| compound | system | functional | remark | initial-state ΔBE(O 1s) vs. the O mean in the defect-free film [eV] | initial-state O 1s core-level shift (CLS) from the same atom's binding energy in the pristine structure [eV] |
|---|---|---|---|---|---|
| amorphous InGaZnO4 generated with a cooling rate of 3 K/ps | O atom (bonded to 1 In and 2 Ga; 3.90 Å from the defect) at interstitial H (charge -1; as a hydroxyl; nearest metals Ga at 2.4 Å, In at 2.5 Å, Zn at 2.6 Å, In at 2.6 Å and Ga at 3.5 Å) | r2SCAN meta-GGA | not checked against measurements; a learned potential made the glass; metals trap two of the electrons, and in HSE06 such forms are almost never as stable as charge +1; includes a lasting rearrangement of the glass; without the cell's charged background, about 0.2 eV higher per unit of positive charge; with the core hole its sign may differ | 0.04 | 0.12 |